DFT results

Q: What does LDA give for a neutral Mo-on-Ta antisite in Ta-Nb-Mo compound Ta2NbMo3 (space group P4/mmm, #123) (pure-element reservoirs, 24-atom supercell) (remark: doubtful: it includes the strain energy of another functional's geometry)?
A: The defect formation energy is 0.33 eV.

Q: What does r²SCAN give for Y6Al2O (yttrium aluminum oxide) (space group Fm-3m, #225)?
A: The calculated band gap is 0.00 eV.

Task: estimate the r²SCAN result for a (001)-oriented surface of bct Sn (space group I4/mmm, #139) (6.7 Å thick film) (remark: doubtful).
Answer: density of states within about 0.2 eV of the Fermi level 0.436 states/eV per atom

Q: What does PBEsol+D3(BJ) give for Mg2CuAs2O8 (space group P-1, #2)?
A: The largest spin moment on one atom is 0.582 μB.